DFT results

[hybrid DFT (HSE06)] HfZrO₂Se₂ (P2₁): calculated electronic band gap = 3.0 eV
[hybrid DFT (HSE06)] malayaite (CaSnSiO₅): calculated electronic band gap = 5.3 eV
[DFT (r2SCAN)] wurtzite zinc(II) selenide (P6₃mc): calculated electronic band gap = 1.9 eV [expt.: band gap = 2.8 eV (wurtzite, 300 K, direct)]
[DFT (r2SCAN)] TiMoGe (P4/nmm): calculated electronic band gap = 0.0 eV
[hybrid DFT (HSE06)] Mg₆SbPN₂ (I4/mmm): calculated electronic band gap = 1.6 eV
[hybrid DFT (HSE06)] Cs₄Zr₃Se₁₄ (C2/c): calculated electronic band gap = 2.3 eV
[hybrid DFT (HSE06)] PbSiTeO₆ (P312): calculated electronic band gap = 4.0 eV
[hybrid DFT (HSE06)] ordered ZnTe₀.₅S₀.₅ (I-42d): calculated electronic band gap = 2.5 eV [expt.: ZnTe0.5S0.5 (alloy): band gap = 2.36 eV]